Computed values

a single Al adatom on Ir(111) under 1.5% of biaxial compression was studied in transition-state theory on r²SCAN+rVV10 (remark: not checked against measurements), where its k_hop per path along the easiest direction (T = 25 °C) equals 9.2e+08 s⁻¹, its k_hop per path along the easiest direction (T = 100 °C) equals 5e+09 s⁻¹, its k_hop per path along the easiest direction (T = 250 °C) equals 3.5e+10 s⁻¹ and its k_hop per path along the easiest direction (T = 400 °C) equals 1e+11 s⁻¹.